Simulation summary

thermal ALD of IrAl on Al/Ir-terminated IrAl(110) from Ir(Me-amd)(CO)2, then AlH3(N(CH3)3), doses: 10 Pa for 2 s then 100 Pa for 10 s, with 5 s purges, Me-amd: N,N'-dimethylacetamidinate by a mean-field microkinetic model on r2SCAN+rVV10//rev-vdW-DF2 (worse than guessing on published processes) (remark: this model missed its lab check; growth from the precursor alone may be false; the precursor already loosens a ligand as it lands; the model has no sink for the precursor's carbon, so any that stays limits growth; no growth of IrAl, with solid AlN favoured; that may be false, as this functional puts deposition too far uphill; not yet steady) -> net growth per cycle (GPC) of Al at 100 °C 0.00 atoms/nm², net growth per cycle (GPC) of Ir at 100 °C 0.011 atoms/nm²
thermal ALD of TiAl on Al-terminated γ-TiAl(110) from Ti(N(CH3)2)2Cl2, then Al(CH3)2Cl, then H2, doses: 10 Pa for 2 s then 100 Pa for 10 s then 100 Pa for 10 s, with 5 s purges by a mean-field microkinetic model on RPBE//rev-vdW-DF2 (worse than guessing on published processes) (remark: this model missed its lab check; growth from the precursor alone may be false; the model has no sink for the precursor's carbon, so any that stays limits growth; saturation is unsure, as dense layers rebuild the surface; no growth of TiAl, with solid TiC favoured; that may be false, as this functional puts deposition too far uphill) -> net growth per cycle (GPC) of Al at 100 °C 0.00 atoms/nm², net growth per cycle (GPC) of Ti at 100 °C 0.00 atoms/nm²
thermal ALD of NiAl on Al/Ni-terminated NiAl(110) from Ni(EtCp)2, then Al(CH3)3, doses: 10 Pa for 2 s then 100 Pa for 10 s, with 5 s purges by a mean-field microkinetic model on RPBE//rev-vdW-DF2 (worse than guessing on published processes) (remark: this model missed its lab check; growth from the precursor alone may be false; the model has no sink for the precursor's carbon, so any that stays limits growth; no growth of NiAl, with solid C favoured; that may be false, as this functional puts deposition too far uphill; not yet steady) -> net growth per cycle (GPC) of Al at 300 °C 0.022 atoms/nm², net growth per cycle (GPC) of Ni at 300 °C 0.00 atoms/nm²
thermal ALD of RuAl on Al-terminated RuAl(100) from [RuCl2(CO)3]2, then Al(CH3)2Cl, then H2, doses: 10 Pa for 2 s then 100 Pa for 10 s then 100 Pa for 10 s, with 5 s purges by a mean-field microkinetic model on rev-vdW-DF2 (worse than guessing on published processes) (remark: this model missed its lab check; growth from the precursor alone may be false; the model has no sink for the precursor's carbon, so any that stays limits growth; saturation is unsure, as dense layers rebuild the surface; no growth of RuAl, with solid C favoured; that may be false, as this functional puts deposition too far uphill) -> net growth per cycle (GPC) of Al at 100 °C 0.00 atoms/nm², net growth per cycle (GPC) of Ru at 100 °C 0.00 atoms/nm², net growth per cycle (GPC) of Al at 200 °C 0.00 atoms/nm², net growth per cycle (GPC) of Ru at 200 °C 0.00 atoms/nm²
RhAl-on-RhAl(110) thermal ALD (Al/Rh-terminated starting surface, Rh(CH2CHCH2)(CO)2 pulse, then Al(CH3)2Cl pulse, then H2 pulse), doses: 10 Pa for 2 s then 100 Pa for 10 s then 100 Pa for 10 s, with 5 s purges by a mean-field microkinetic model on optB88-vdW//rev-vdW-DF2 (worse than guessing on published processes) (remark: this model missed its lab check; the model has no sink for the precursor's carbon, so any that stays limits growth; self-limited growth, with solid C favoured) -> net growth per cycle (GPC) of Al at 200 °C 6.5 atoms/nm², net growth per cycle (GPC) of Rh at 200 °C 6.5 atoms/nm², net growth per cycle (GPC) of Al at 300 °C 9.7 atoms/nm², net growth per cycle (GPC) of Rh at 300 °C 9.7 atoms/nm²
thermal ALD of CuAl2 on Al-terminated θ-CuAl2(001) from [Cu(Me-amd)]2, then Al(CH3CH(CH2)CH3)3, doses: 10 Pa for 2 s then 100 Pa for 10 s, with 5 s purges, Me-amd: N,N'-dimethylacetamidinate by a mean-field microkinetic model on r2SCAN+rVV10//rev-vdW-DF2 (worse than guessing on published processes) (remark: this model missed its lab check; growth from the precursor alone may be false; the precursor already loosens a ligand as it lands; the model has no sink for the precursor's carbon, so any that stays limits growth; saturation is unsure, as dense layers rebuild the surface; no growth of CuAl2, with solid AlN favoured; that may be false, as this functional puts deposition too far uphill; the co-reactant alone keeps depositing its own metal) -> net growth per cycle (GPC) of Al at 100 °C 0.00 atoms/nm², net growth per cycle (GPC) of Cu at 100 °C 0.00 atoms/nm²
thermal ALD recipe for Al3Sc on Al3Sc(111) (Al/Sc termination, pulse 1: Sc(acac)3, pulse 2: Al(CH3)3), doses: 10 Pa for 2 s then 100 Pa for 10 s, with 5 s purges, acac: acetylacetonate by a mean-field microkinetic model on r2SCAN+rVV10//rev-vdW-DF2 (worse than guessing on published processes) (remark: this model missed its lab check; the model has no sink for the precursor's carbon, so any that stays limits growth; no growth of Al3Sc, with solid Sc2O3 favoured; that may be false, as this functional puts deposition too far uphill) -> net growth per cycle (GPC) of Al at 100 °C 0.00 atoms/nm², net growth per cycle (GPC) of Sc at 100 °C 0.00 atoms/nm²
thermal AB-cycle ALD of Al3Ta (A = TaF5, B = Al(CH3)3) on Al-terminated Al3Ta(110), doses: 10 Pa for 2 s then 100 Pa for 10 s, with 5 s purges by a mean-field microkinetic model on r2SCAN+rVV10//rev-vdW-DF2 (worse than guessing on published processes) (remark: this model missed its lab check; saturation is unsure, as dense layers rebuild the surface; growth, off the film's composition, with solid C favoured; the amount may depend on the film's assumed reach; the co-reactant alone keeps depositing its own metal) -> net growth per cycle (GPC) of Al at 400 °C 28 atoms/nm², net growth per cycle (GPC) of Ta at 400 °C 3.0 atoms/nm²
thermal ALD of CoAl on Al/Co-terminated CoAl(110) from CoCp2, then Al(C2H5)3, doses: 10 Pa for 2 s then 100 Pa for 10 s, with 5 s purges by a mean-field microkinetic model on r2SCAN+rVV10//rev-vdW-DF2 (worse than guessing on published processes) (remark: this model missed its lab check; the model has no sink for the precursor's carbon, so any that stays limits growth; the slab's lower magnetic state isn't used; no growth of CoAl, with solid C favoured; that may be false, as this functional puts deposition too far uphill) -> net growth per cycle (GPC) of Al at 400 °C 0.00 atoms/nm², net growth per cycle (GPC) of Co at 400 °C 0.00 atoms/nm²
thermal ALD of Al3Ti on Al-terminated Al3Ti(110) from Ti(CH3)2Cp2, then Al(N(CH3)2)3, then H2, doses: 10 Pa for 2 s then 100 Pa for 10 s then 100 Pa for 10 s, with 5 s purges by a mean-field microkinetic model on r2SCAN+rVV10//rev-vdW-DF2 (worse than guessing on published processes) (remark: this model missed its lab check; the model has no sink for the precursor's carbon, so any that stays limits growth; saturation is unsure, as dense layers rebuild the surface; no growth of Al3Ti, with solid AlN favoured; that may be false, as this functional puts deposition too far uphill) -> net growth per cycle (GPC) of Al at 400 °C 0.93 atoms/nm², net growth per cycle (GPC) of Ti at 400 °C 0.00 atoms/nm²